DFT results

## adsorbed AlCl3 on Rh(100)
RPBE//rev-vdW-DF2 results
remark: the same calculation in rev-vdW-DF2 missed its lab check on binding energies
harmonic ΔG_ads at 200 °C, 10 Pa: 0.05 eV
harmonic ΔG_ads at 300 °C, 10 Pa: 0.30 eV
harmonic ΔG_ads at 400 °C, 10 Pa: 0.55 eV